DFT results

- CaNi3Al2 (space group P6/mmm), neutral Ca vacancy, 36-atom cell, from the pure elements: DFT (r2SCAN) E_f 2.37 eV